Simulation summary

clean a-InGaZnO4 slab, surface Zn atom (bonded to 3 O, and to N of the adsorbate; 1.6 Å below the adsorbate-free surface's top heavy atom) beside intact adsorbed HNMe2, surface concentration Γ = 0.86 nm⁻²
functional: HSE06 ΔSCF on r²SCAN+rVV10 geometries
remark: its lab check passed, but had no case like this; one small patch, and a learned potential made the glass; its calibration, in a metal, may not carry over
Zn 2p3/2 XPS binding energy referred to the vacuum level of the surface before adsorption and calibrated to a single measured peak: 1027.47 eV

HfO2 glass, reaction Hf-O + NH3 → Hf-NH2 + H-O of one molecule with one Hf-O bond, product, from one representative scissile bond (2.25 Å) with the attacked Hf centre bound to 6 O and the leaving-group O bound to 3 Hf at 106° and 140° to the scissile bond
functional: r²SCAN+rVV10
remark: a learned potential made the glass; other bonds change too; the attacked bond doesn't fully break
atoms-in-molecules (AIM) charge on the Hf undergoing attack: 2.61 e
net Bader charge on the departing O: -1.32 e
partial charge (Bader) on the molecule's N: -1.47 e
QTAIM charge of the transferred H atom: 0.64 e